At the HSE06 hybrid DFT level, BeAg2SiSe4 (space group #82) shows a median optical transition energy of 6.374 eV.

At the rev-vdW-DF2 level, Ga substituting for Ge in Cu2CdGeSe2Te2 (space group C2) (1 in 4) shows a theoretical electronic gap between occupied and empty levels of 0.000 eV.

At the AM05 level, the (100) surface of Cr3Al4 (space group I4/mmm) (7.5 Å film) (remark: doubtful) shows a density of electronic states g(E) within roughly 0.2 eV on either side of the Fermi level of 0.713 states/eV per atom, a spin polarization near EF of -12.94 % and a largest on-site spin moment of 3.501 μ_B.

At the r2SCAN meta-GGA level, Pd substituting for Ag in Sc4AgCu2Ga (space group R-3m) (1 in 4) shows a density of electronic states g(E) within roughly 0.4 eV on either side of the Fermi level of 0.699 states/eV per atom.

At the DFT (PBEsol) level, Fr4TlBr5 (space group I4) (remark: without LO-TO splitting) shows a highest phonon wavenumber at q = 0 (without LO–TO splitting) of 82 cm-1.

According to DFT (PBEsol), Sr3SiCl2 (space group #71) has an atomic volume of 29.8 A^3/atom.

According to HISS+SOC, the (11-20) surface of Cs2Y2S3Te (space group P3m1) (4.1 Å film) has an ionization potential of 5.29 eV.

At the DFT (PBEsol) level, Ag2GaAl6 (space group #12) shows a bulk modulus B0 of 85 GPa.

According to r2SCAN meta-GGA, AlIn3AsSb3 (space group #8) has a polycrystalline longitudinal elastic wave velocity vl of 4.011 km/s, a transverse acoustic velocity vT in polycrystalline form of 2.237 km/s and a θD from the mean sound velocity of 233.9 K.

At the MACE-MPA-0 (machine-learned potential) level, FePd4 (space group #87) shows an elastic constant C44 of 94.99 GPa, a highest Γ-point phonon frequency of the simulation cell of 194.6 cm-1, a ν (Hill average) of 0.343, a polycrystalline longitudinal elastic wave velocity vl of 4.769 km/s, a transverse acoustic velocity vT in polycrystalline form of 2.332 km/s and a θD from the mean sound velocity of 317.0 K.

At the r2SCAN meta-GGA level, a neutral Pt vacancy (site 3 of 5) in MnPt14Pd (space group P4/mmm) (32-atom cell) shows an average outward displacement of the defect's nearest neighbors of -0.063 Å and a largest displacement magnitude among host-lattice atoms of 0.091 Å.

At the DFT (PBEsol) level, K4Pd2TeSe3 (space group #8) shows a modulus of rigidity (Hill average) of 9.74 GPa, an E_VRH of 26.19 GPa, a highest Γ-point phonon frequency of the simulation cell of 233.7 cm-1, a mixing energy relative to K2PdSe2 and K2PdTe2 in the Cmc21 structure of 8.819 meV atom⁻¹, a ν (Hill average) of 0.344 and a polycrystalline longitudinal elastic wave velocity vl of 3.102 km/s.

At the MACE-MPA-0+D3(BJ) (machine-learned potential) level, a neutral V_O center (site 2 of 4) in La2TaNbO8 (space group #5) (24-atom cell, from the pure elements) shows a formation energy of 6.07 eV.

At the r2SCAN meta-GGA level, a neutral Al_La center in La3VAlS7 (space group #173) (24-atom cell, from the pure elements) (remark: not the ground state) shows a formation energy of 4.79 eV.

According to HISS, a neutral In vacancy (site 5 of 5) in NiAg8In5 (space group Pm) (28-atom cell) has a density of electronic states g(E) within roughly 0.4 eV on either side of the Fermi level of 0.272 states/eV per atom.

According to HSE06 hybrid DFT, SrPd2Sb(100) (space group #62) (7.8 Å film) (remark: doubtful: it includes the strain energy of another functional's geometry) has a surface formation energy of 0.99 J m-2.

According to r2SCAN meta-GGA, Ir3ZnGa2(110) (space group #123) (6.4 Å film) has a density of electronic states g(E) within roughly 0.2 eV on either side of the Fermi level of 0.535 states/eV per atom.

According to r2SCAN+rVV10, a sheet of InSbSe (space group Cm) (1 layer) (remark: doubtful) has an electron affinity (EA) of 3.77 eV.

At the DFT (PBEsol) level, a Ta_Sr center in antiferrodistortive SrTiO3 (1 in 8) (remark: doubtful: the moment doesn't fit the electron count, so bands are partly filled on this k-mesh) shows a net magnetic moment of the simulation cell (spin only) of 1.298 μ_B and a largest on-site spin moment of 0.108 μ_B.

At the r2SCAN meta-GGA level, SnF3(001) (space group #225) (4.3 Å film) shows a surface formation energy of 0.27 J m-2.

According to EAM (force field), Co6AlAgCu6 (space group #6) has a bulk modulus B0 of 123 GPa.

At the HSE06 hybrid DFT level, the (010) surface of SrCa2In2Ge (space group Cmcm) (17.5 Å film) shows a density of electronic states g(E) within roughly 0.2 eV on either side of the Fermi level of 0.312 states/eV per atom.

According to r2SCAN meta-GGA, ZrTiFe2(110) (space group #123) (8.5 Å film) has a surface formation energy of 2.43 J m-2.

According to HSE06 hybrid DFT, the (100) surface of MgNi2P2 (space group I4/mmm) (9.6 Å film) has a work function of 4.54 eV.

According to AM05, the (001) surface of Mo2VO6 (space group P42/mnm) (16.6 Å film) (remark: doubtful: the cell's symmetry or starting geometry may have kept it from a lower structure) has a magnetic moment per atom of 0.14 μ_B/atom.

According to DFT (PBEsol), the (010) surface of MgMnZn6 (space group Amm2) (4.1 Å film) has a work function of 4.16 eV.

At the MACE-MPA-0 (machine-learned potential) level, CoNiCu2 (space group P-6m2) shows a formation energy of 0.08 eV/atom.

According to HSE06 hybrid DFT, a neutral Co_Sc center (12-fold site) in Sc2Co12P7 (space group #174) (42-atom cell) (remark: doubtful: the average over energy may be far from the value at the Fermi level itself, and can even change the other way) has a density of electronic states g(E) within roughly 0.4 eV on either side of the Fermi level of 0.183 states/eV per atom and a spin polarization near EF of 58.82 %.

According to vdW-DF-cx, a Pt_Au center in Sc3NiAu2 (space group #123) (1 in 8) (remark: doubtful: it includes the strain energy of another functional's geometry) has a ΔE_sub of -0.86 eV.

At the HSEsol level, Y2ScN3(11-20) (space group #164) (10.0 Å film) shows a theoretical bandgap of 1.52 eV.

At the r2SCAN+SOC level, YZrGe(001) (space group #139) (7.9 Å film) shows a density of electronic states g(E) within roughly 0.2 eV on either side of the Fermi level of 0.967 states/eV per atom.

According to HSE06 hybrid DFT, Cs2BaSn2S4 (space group #12) has a unit-cell edge length a of 18.55 Å, a lattice parameter b of 4.213 Å, a c lattice constant of 8.880 Å, a volumetric mass density of 4.140 g/cc, a mean distance to the closest neighbouring atom of 2.830 Å and a cell angle beta (conventional cell) of 117.3 degrees.